Compound & Space group & Theory & Remark & Mixing enthalpy with respect to P1 BaAg2SnS3Se and P1 BaAg2SnTe3Se [meV/atom] \\
\hline
BaAg2SnTeS2Se & P1 & DFT-r2SCAN & doubtful: the cell and its end members may not have kept one structure & 17.93 \\